Calculated properties

Crystal, Space group, Method, Atomic volume [Å³/atom]
CdBr2, "R-3m, rhombohedral", rVV10, 29